Simulation summary

Within PBEsol+DMFT, manganese gallium nitride (Mn3GaN) in P4/mmm, #123 (remark: not the ground state) is found to have a largest paramagnetic-state d-shell local moment at long times of 1.323 μ_B, a largest instantaneous d-electron local moment of 2.349 μ_B and a ratio of the quasiparticle effective mass to the band mass of 3.268.

Within PBEsol+DMFT, MoAg8 intermetallic in I4/mmm, #139 is found to have a largest paramagnetic-state d-shell local moment at long times of 3.376 μ_B and a largest instantaneous d-electron local moment of 3.620 μ_B.

Nb3Te4 in P63/m was studied in PBEsol+DMFT, where its largest paramagnetic-state d-shell local moment at long times equals 0.138 μ_B, its largest instantaneous d-electron local moment equals 1.728 μ_B and its ratio of the quasiparticle effective mass to the band mass equals 1.117.

Within PBEsol+DMFT, titanium hafnium tantalum germanide (TiHfTaGe6) in P2, #3 (pressurized to 4.5 GPa) is found to have a largest paramagnetic-state d-shell local moment at long times of 0.086 μ_B, a largest instantaneous d-electron local moment of 1.626 μ_B and a ratio of the quasiparticle effective mass to the band mass of 1.045.

hafnium titanium rhodium phosphide (Hf3TiRh4P4) in P-43m, #215 was studied in PBEsol+DMFT, where its largest paramagnetic-state d-shell local moment at long times equals 0.000 μ_B and its largest instantaneous d-electron local moment equals 1.539 μ_B.

Within PBEsol+DMFT, RhPI2 in P3m1 is found to have a largest paramagnetic-state d-shell local moment at long times of 0.000 μ_B and a largest instantaneous d-electron local moment of 1.151 μ_B.

Within PBEsol+DMFT, MnSTe in F-43m, #216 is found to have a largest paramagnetic-state d-shell local moment at long times of 0.322 μ_B, a largest instantaneous d-electron local moment of 2.024 μ_B and a ratio of the quasiparticle effective mass to the band mass of 1.374.

MnFe2Si in Fm-3m (-1.5% uniaxial strain along [001]) was studied in PBEsol+DMFT, where its largest paramagnetic-state d-shell local moment at long times equals 2.655 μ_B and its largest instantaneous d-electron local moment equals 3.003 μ_B.

PbTiS2Se2 in P3m1 (on the lattice of SnTiS2Se2) was studied in PBEsol+DMFT, where its largest paramagnetic-state d-shell local moment at long times equals 0.068 μ_B, its largest instantaneous d-electron local moment equals 1.438 μ_B and its ratio of the quasiparticle effective mass to the band mass equals 1.007.

zirconium titanium tungsten silicide (ZrTiW2Si2) in P4mm, #99 was studied in PBEsol+DMFT, where its largest paramagnetic-state d-shell local moment at long times equals 0.145 μ_B, its largest instantaneous d-electron local moment equals 1.628 μ_B and its ratio of the quasiparticle effective mass to the band mass equals 1.068.

Nb2V3Al intermetallic in R-3m, #166 was studied in PBEsol+DMFT, where its largest paramagnetic-state d-shell local moment at long times equals 0.248 μ_B, its largest instantaneous d-electron local moment equals 1.889 μ_B and its ratio of the quasiparticle effective mass to the band mass equals 1.246.

FePt2Ni intermetallic in P4/mmm, #123 (+0.5% equibiaxial strain in (001)) was studied in PBEsol+DMFT, where its largest paramagnetic-state d-shell local moment at long times equals 2.825 μ_B and its largest instantaneous d-electron local moment equals 2.987 μ_B.